Q: What does r2SCAN+SOC give for Ta$_{6}$C$_{5}$ [C2/m] (+2% (001) biaxial strain)?
A: The density of states within about 0.4 eV of the Fermi level is 0.317 states/eV per atom, the energy relative to the unstrained cell is 15.39 meV/atom and the mean in-plane stress, positive in tension is 10.07 GPa.